SevenNet-0 (machine-learned potential) run on Pb3Se4 [Pbam] finished: B0 = 17 GPa
rVV10 run on Hf2VSe4Te2 [P3m1], on the lattice of Hf2SnSe4Te2 (remark: without LO-TO splitting) finished: ω_max(Γ) = 208 cm⁻¹